Formula & Space group & System & Functional & Result \\
\hline
alpha-CF4 & C2/c & +1.5% biaxial strain in the (001) plane & rVV10 & energy relative to the unstrained cell 0.287 meV/atom; mean in-plane stress, positive in tension 0.233 GPa \\
Hf$_{2}$IrSi$_{2}$ & P4/mbm, No. 127 & [100], [001] shear strain component = +4.5% & PET-OMat-S (machine-learned potential) & energy relative to the unstrained cell 11.48 meV/atom; shear stress 4.999 GPa \\
LaTeO & Cmce & +1.5% biaxial strain in the (001) plane & SevenNet-l3i5 (machine-learned potential) & energy relative to the unstrained cell 3.718 meV/atom; mean in-plane stress, positive in tension 1.665 GPa \\
Mg$_{3}$Sn$_{3}$Se$_{2}$Te$_{4}$ & C2/m, No. 12 & uniaxial ε_[001] = +3%, ε$_{⊥}$ = 0 & MACE-MPA-0 (machine-learned potential) & energy relative to the unstrained cell 4.125 meV/atom; uniaxial stress, positive in tension 1.412 GPa \\